Within HSE06 on r2SCAN geometries, an O atom (bonded to 3 In and 1 Ga; 2.70 Å from the defect) at interstitial H (charge -1; as a hydroxyl; nearest metals Ga at 2.3 Å, Ga at 2.4 Å, Ga at 2.7 Å, Zn at 2.7 Å and Zn at 2.7 Å) in amorphous InGaZnO$_{4}$ (remark: such values missed their lab check; a learned potential made the glass; the structure isn't a minimum in HSE06; it may ionize in a larger cell; metals trap two of the electrons, and in HSE06 such forms are almost never as stable as charge +1; includes a lasting rearrangement of the glass) is found to have a ¹⁷O QCC (C_Q) of -2.22 MHz.
Within r2SCAN, O in an interstitial position in cubic boron monophosphide is found to have a shortest O–B bond length, q = 0 of 1.38 Å.
The reaction O-H* + HBpin → O-B(pin)* + H2 (HBpin = pinacolborane) on a-Al$_{2}$O$_{3}$ slab with 7.2 surface OH per nm² (10 Pa gas pressure, 1.11 nm² cell) was studied in transition-state theory on optB88-vdW//r2SCAN+rVV10 (remark: not checked against measurements; one patch of a glass that a learned potential made; other bonds change too; the slab has a lower form), where its log10(k$_{des}$/s⁻¹) of the gaseous product at 250 °C equals 13.0.
The band of the Ti-F stretch of F bonded to Ti (mixed with the motion of the slab's own bonds; one mode per cell) on fluorinated rutile TiO2(110), with 5.2 terminal F and 5.2 bridging F per nm² (cell area 1.1 nm²) was studied in PBEsol (remark: such values missed their lab check in r2SCAN+rVV10; one of several forms of this termination), where its harmonic frequency ω equals 757 cm-1.
Within PBEsol, the Σ9 (110) twist grain boundary in fcc Al (remark: the same calculation in r2SCAN missed its lab check) is found to have a γ$_{GB}$ of 0.634 J/m^2.
an isolated pair of neutral V and Fe atoms (lowest electronic state found, spin-unrestricted) was studied in scalar-relativistic Hartree-Fock (remark: unlike r2SCAN's), where its number of excess majority-spin electrons at a distance of 0.5 Å equals 3.
Within r2SCAN+rVV10, a full inhibitor layer of butanoic acid (bound by nPrCOOH + OH* → C4H7O2* + H2O) on methylated amorphous SiO$_{2}$ with 2.8 × 10¹⁴ Si-CH$_{3}$/cm² and 1.4 × 10¹⁴ OH/cm² (SiOCH model) (surface cell area 1.45 nm², 0.7 molecules nm⁻²) (remark: another form might fill its gaps; one patch of a glass that a learned potential made; the slab may have a lower form) is found to have a top of the occupied states of the slab on the absolute (vacuum) energy scale of -6.84 eV and a lowest unoccupied level of the slab relative to vacuum of -1.07 eV.
the gas-phase dissociative ionization e⁻ + Mo(NtBu)2(OH)2 → Mo(NtBu)(OH)2⁺ + NtBu + 2 e⁻ was studied in PBE0-D3(BJ)//ωB97X-D3(BJ) (remark: not checked against measurements), where its thermochemical onset at 0 K equals 11.16 eV.
the Σ43 (761)[-111] symmetric tilt grain boundary in fcc Ir was studied in r2SCAN (remark: may depend on the cell's size), where its distance from the center of the largest interstitial hole to the nearest nucleus equals 2.13 Å.
Within rev-vdW-DF2, substitutional C at a top-layer Si site of Ni/Si-terminated NiSi(111) (axis convention b < a < c, C relaxes away from the substitutional site) (remark: this method missed its lab check on pure metals) is found to have a substitutional defect formation energy (μ_C from gaseous CH$_{4}$ minus 2 H$_{2}$, μ_Si from bulk solid Si) of 3.43 eV and an impurity segregation energy, E(this site) − E(same site type 4.9 Å deep) of -0.78 eV.
the reaction HCl* → Cl* + H* on Si-terminated ZrSi2(021) (axes c < a < b) was studied in optB88-vdW//rev-vdW-DF2 (remark: the same calculation in rev-vdW-DF2 missed its lab check; the saddle is mainly another motion than the bond's breaking), where its forward activation barrier from the adsorbed reactant equals 0.04 eV and its E$_{TS}$ − E(gas-phase reactant) equals -0.20 eV.
Within rev-vdW-DF2 with HSE06 band edges, Cr on Al's site in zinc-blende AlP [F-43m] (with the pure elements as reservoirs) (remark: not checked against measurements) is found to have a formation energy ΔE$_{f}$ with the Fermi level at the center of the bandgap of 2.26 eV and a stable charge state q at midgap E$_{F}$ of 0.00 e.
the reaction Ti(N(CH3)2)2(NH)* → Ti(N(CH3)2)(NH)* + N(CH3)2* on N/Ti-terminated TiN(100) was studied in harmonic transition-state theory on r2SCAN+rVV10//rev-vdW-DF2 (remark: the same calculation in rev-vdW-DF2 missed its lab check on barriers), where its log10(k$_{f}$/s⁻¹) at 200 °C equals -7.1, its log10(k$_{f}$/s⁻¹) at 300 °C equals -3.6, its log10(k$_{f}$/s⁻¹) at 400 °C equals -1.2 and its log10 of the reverse rate constant in s⁻¹ at 300 °C, per site at unit coverages equals 6.1.
the surface reaction CHCHCHO_ads → CCHCHO_ads + H_ads on single-crystal Cu(111) was studied in RPBE//rev-vdW-DF2 (remark: not checked against measurements), where its surface reaction energy ΔE, each adsorbate in its own cell equals 0.38 eV.
the CO$_{2}$ adsorbate on a Sc/Si-terminated ScSi(010) slab (bulk axes c < a < b) was studied in detailed balance with unit sticking on r2SCAN+rVV10//rev-vdW-DF2 (remark: the same calculation in rev-vdW-DF2 missed its lab check on binding energies; the program warned about an electronic state), where its log10(k$_{des}$/s⁻¹) at 200 °C equals -9.4, its log10(k$_{des}$/s⁻¹) at 300 °C equals -4.8 and its log10(k$_{des}$/s⁻¹) at 400 °C equals -1.7.
the reaction RuO(tmm)* → RuO* + tmm* on Ru(10-11) (tmm: trimethylenemethane) was studied in optB88-vdW//rev-vdW-DF2 (remark: this method puts whole depositions too far uphill), where its surface reaction energy ΔE, each adsorbate in its own cell equals 0.09 eV.
Within a collision-limit estimate on ωB97M-V//PBE0-D3(BJ), the gas-phase reaction [Be(OMe)2]2 → 2 Be(OMe)2 (remark: not checked against measurements) is found to have a common logarithm of an upper bound on the high-pressure-limit rate constant in s⁻¹ at 200 °C of -3.6, a common logarithm of an upper bound on the high-pressure-limit rate constant in s⁻¹ at 300 °C of 0.8 and a common logarithm of an upper bound on the high-pressure-limit rate constant in s⁻¹ at 400 °C of 3.8.
Within r2SCAN, interstitial Ru in 4H-SiC [P63mc] (in the lowest form on its migration path) (remark: a rival form or path lies close; not checked against measurements) is found to have a lowest principal elastic dipole moment at charge +2 and E$_{F}$ = E$_{v}$ (positive sign: defect expands the lattice) of 6.7 eV, a second-largest principal value of the elastic dipole tensor P$_{ij}$ at q = +2 with the Fermi level at the valence band edge (positive sign for expansion) of 22.0 eV and a P$_{max}$(q = +2, E$_{F}$ = E$_{VBM}$), largest eigenvalue of the elastic dipole tensor (positive = expansion) of 22.0 eV.
Within optB88-vdW//rev-vdW-DF2, SiBr$_{3}$Cl_ads → SiBr$_{2}$Cl_ads + Br_ads on silicon-terminated tetragonal MoSi$_{2}$(112) (remark: not checked against measurements) is found to have a surface reaction energy ΔE, each adsorbate in its own cell of -1.58 eV.
Within r2SCAN+rVV10, a top Hf atom (originally bonded to 5 F and 1 O) carrying 1 HCOO (the surface has 1 F fewer) on amorphous HfO$_{2}$ with 6.7 F/nm² (1.19 nm² surface cell) (remark: one patch of a glass that a learned potential made; the surface is metastable, as it has a lower form) is found to have a q$_{Bader}$(Hf) of 2.78 e, a net Bader charge of all ligands of -0.69 e, a displacement of the Hf atom toward the vacuum of 0.07 Å, a shortest Hf–surface bond length of 1.94 Å and a number of surface bonds retained by the Hf atom of 4.
the fourth transition state in the aqueous cleavage of the Si-N bond of Si(NH2)3-NHSiH3 (a cluster model of silicon nitride) by water (helped by ethylenediamine) (3 further explicit waters, etchant at 1 mol/L, associative path; at this point: H transfer) was studied in B3LYP-D4/C-PCM, where its d(Si–N) for the bond to the leaving group equals 1.922 Å and its magnitude of the imaginary vibrational frequency equals 1124 cm-1.
Within r2SCAN+rVV10, Al-doped polar orthorhombic HfO$_{2}$ (Pca2₁) with Al on 12.5% of cation sites and charge-compensating vacancies on 3.12% of O sites (biaxially strained (-2%) (111) film, one Hf$_{28}$Al$_{4}$O$_{62}$ special quasi-random supercell, monodomain state, direction 1 the long axis and direction 3 the polar axis, with P measured from fluorite) (remark: not checked against measurements; a more distorted form of the stress-free polar phase is lower) is found to have an effective d$_{33}$ of a film clamped by its substrate, along the film normal of -9.98 pm/V.
Within rev-vdW-DF2 with HSE06 band edges, Ga on In's site in InAl7N8 [Cm] (an ordered alloy, with the pure elements as reservoirs) (remark: not checked against measurements) is found to have a formation energy ΔE$_{f}$ with the Fermi level at the center of the bandgap of -1.95 eV and a stable charge state q at midgap E$_{F}$ of 0.00 e.
Within HISS, W in an interstitial position in gallium mononitride (total magnetic moment 0 μB for q = +6 and 1 μB for q = +5, metastable configuration at q = +5) (remark: the same atoms are lower as another defect; an unsure charge correction; such values missed their lab check) is found to have a Franck–Condon relaxation energy in charge state +6 after a vertical transition from charge state +5 of 0.81 eV, a Huang–Rhys factor S for relaxation in charge state +6 from the geometry of charge state +5 of 18, an effective harmonic phonon energy of the q = +6 potential energy curve in the +6/+5 configuration coordinate diagram of 41 meV, a Franck–Condon relaxation energy in charge state +5 after a vertical transition from charge state +6 of 0.78 eV, a Huang–Rhys factor S for relaxation in charge state +5 from the geometry of charge state +6 of 18 and an effective harmonic phonon energy of the q = +5 potential energy curve in the +6/+5 configuration coordinate diagram of 39 meV.